Simulation summary

Compound, System, Functional, Remark, Result
SbMe3 adsorbed on bare Cu(111), "coverage 1.14 per nm², intact", r2SCAN+rVV10, this method missed its lab check, adsorption energy (negative if bound) -1.54 eV
atomic Cl adsorbed on Ni/Si-terminated NiSi(111) precovered with 10.4 O per nm², 1.16 nm² cell, optB88-vdW//rev-vdW-DF2, the same calculation in rev-vdW-DF2 missed its lab check on clean surfaces; the surface itself rearranges; the layer rearranges into a lower form than its reference; an adsorbed state may be short-lived; the layer has a lower arrangement that the search missed; the search may have missed a lower arrangement of the layer; may include a further rebuilding of the surface, "adsorption energy E_ads (negative = bound) -3.52 eV; change in adsorbate binding energy from the clean surface (positive = weakened, negative = strengthened) 0.30 eV"
"SiF4 adsorbed on hydroxylated monoclinic HfO2(-111), with 2.3 terminal OH, 2.3 bridging OH and 2.3 H2O per nm²", "coverage 0.76 per nm², intact", ωB97M-V//r2SCAN+rVV10, not checked against measurements; a bond of the surface opens, adsorption energy (negative if bound) -2.02 eV
"TiI₄/C54-TiSi₂(111) (Si-terminated, Si precoverage 8.8 nm⁻²)", 1.36 nm² cell, r2SCAN+rVV10//rev-vdW-DF2, the same calculation in rev-vdW-DF2 missed its lab check on clean surfaces, adsorption energy E_ads (negative = bound) -0.92 eV
"trisilylamine adsorbed on fluorinated monoclinic ZrO2(-111), with 18.0 F per nm²", "coverage 0.75 per nm², intact", rev-vdW-DF2//r2SCAN+rVV10, "not checked against measurements; the surface is metastable, as it has a lower form; a bond of the surface opens", adsorption energy (negative if bound) -0.56 eV
MoI₃ adsorbed on the Mo/N-terminated (001) surface of β-Mo₂N, -, rev-vdW-DF2, "this method missed its lab check; some starts fell apart, so it may be short-lived", "adsorption energy E_ads (negative = bound) -5.71 eV; formation energy with Mo(s), HI(g) and H₂(g) as reference states -4.83 eV"
AlF₃ adsorbed on NiAl(110) exposing both Al and Ni atoms, -, RPBE//rev-vdW-DF2, the same calculation in rev-vdW-DF2 missed its lab check, "adsorption energy E_ads (negative = bound) -1.21 eV; formation energy with Al(s), HF(g) and H₂(g) as reference states -4.73 eV"
HfCl₄ adsorbed on low-cristobalite SiO₂(101) with a surface NH₂ density of 4.9 nm⁻², "coverage 0.61 per nm², intact", CCSD(T)-corrected RPA+rSE//r2SCAN+rVV10, "not checked against measurements; the surface is metastable, as it has a lower form", adsorption energy (negative if bound) -1.70 eV
HCOOH(ads) on CO-precovered Rh(111) with a CO areal density of 9.9 × 10^14 cm⁻², 1.01 nm² cell, r2SCAN+rVV10//rev-vdW-DF2, the same calculation in rev-vdW-DF2 missed its lab check on clean surfaces; the slab's lower magnetic state isn't used, adsorption energy E_ads (negative = bound) -1.17 eV
"SiHI₃ on MnP-type RhSi(011), Si-terminated, in the b < a < c axis setting", -, r2SCAN+rVV10//rev-vdW-DF2, "the same calculation in rev-vdW-DF2 missed its lab check; some starts fell apart, so it may be short-lived", "adsorption energy E_ads (negative = bound) -0.93 eV; reaction energy to form it from the gases HI, SiH₄ and H₂ -3.04 eV"
Ti(OiPr)4 adsorbed on a free sheet of graphene, "coverage 0.68 per nm², intact", RPBE-D3//r2SCAN+rVV10, not checked against measurements, adsorption energy (negative if bound) -0.89 eV
"NF₃ on Si(100)(2×1) with a single NH₂ and a single H on each dimer, the NH₂ groups aligned on one side of the row", "coverage 0.85 per nm², intact", rev-vdW-DF2//r2SCAN+rVV10, "not checked against measurements; at best metastable, as a reacted form is lower in r2SCAN+rVV10", adsorption energy (negative if bound) -0.15 eV
MoBr₄ adsorbed on the Mo(110) surface, -, r2SCAN+rVV10//rev-vdW-DF2, "the same calculation in rev-vdW-DF2 missed its lab check; some starts fell apart, so it may be short-lived", "adsorption energy E_ads (negative = bound) -6.63 eV; formation energy with Mo(s), HBr(g) and H₂(g) as reference states -7.85 eV"
"tBuNH2 adsorbed on bare CoSi2(111), ending in a Si-Co-Si trilayer", "coverage 0.91 per nm², intact", vdW-DF2, not checked against measurements, adsorption energy (negative if bound) -0.77 eV
SiHCl3 adsorbed on β-Si3N4(0001) with 6.0 OH and 6.0 NH per nm², "coverage 0.67 per nm², intact", rev-vdW-DF2//r2SCAN+rVV10, "not checked against measurements; the surface is metastable, as it has a lower form", adsorption energy (negative if bound) -0.35 eV
"CHF₃ bound to hydroxylated α-Al₂O₃(0001), areal density of bridging OH 15.3/nm²", "coverage 0.73 per nm², intact", ωB97M-V//r2SCAN+rVV10, not checked against measurements, adsorption energy (negative if bound) -0.42 eV
Al(CH3CH(CH2)CH3)2Cl adsorbed on Al-terminated θ-CuAl2(001), -, optB88-vdW//rev-vdW-DF2, the same calculation in rev-vdW-DF2 missed its lab check, "adsorption energy E_ads (negative = bound) -1.76 eV; formation energy relative to Al(s), CH₄(g), HCl(g) and H₂(g) 2.02 eV"
O adatom on clean GaAs(110), coverage 0.74 per nm², rev-vdW-DF2//r2SCAN+rVV10, the same calculation in r2SCAN+rVV10 missed its lab check; a bond of the surface opens, adsorption energy (negative if bound) -4.62 eV; energy of adsorption from half an isolated O₂ molecule -1.54 eV
CH₃NCH₂ on a tetragonal MoSi₂(110) surface terminated by both Mo and Si atoms, -, RPBE//rev-vdW-DF2, the same calculation in rev-vdW-DF2 missed its lab check, "adsorption energy E_ads (negative = bound) -1.02 eV; reaction energy to form it from the gases CH₄, NH₃ and H₂ 2.30 eV"
NH₃ on the Si₀.₅Ge₀.₅(100) surface bearing OH on Si and H on Ge of every dimer in the alternate-side configuration, "coverage 0.82 per nm², intact", r2SCAN+rVV10, not checked against measurements; one random arrangement of the alloy, adsorption energy (negative if bound) -0.70 eV
SiCl₄ on clean tetragonal SrTiO₃(001) with an outermost SrO layer, "coverage 0.83 per nm², intact", r2SCAN+rVV10 in VASP, not checked against measurements; the real surface's reconstruction is left out; a bond of the surface opens, adsorption energy (negative if bound) -3.26 eV
adsorbed HCN on Si-terminated Mo₃Si(110), -, RPBE//rev-vdW-DF2, the same calculation in rev-vdW-DF2 missed its lab check, "adsorption energy E_ads (negative = bound) -0.67 eV; reaction energy to form it from the gases CH₄, NH₃ and H₂ 2.53 eV"
CoH(PF3)4 adsorbed on Co/Si-terminated CoSi(100), -, r2SCAN+rVV10//rev-vdW-DF2, the same calculation in rev-vdW-DF2 missed its lab check; the slab's lower magnetic state isn't used, "adsorption energy E_ads (negative = bound) -0.84 eV; formation energy relative to Co(s), HF(g), PH₃(g) and H₂(g) -9.27 eV"
"CH₃I on δ-Ni₂Si(100), Ni-terminated, in the b < a < c axis setting", -, optB88-vdW//rev-vdW-DF2, the same calculation in rev-vdW-DF2 missed its lab check, "adsorption energy E_ads (negative = bound) -1.11 eV; reaction energy to form it from the gases CH₄, HI and H₂ -0.48 eV"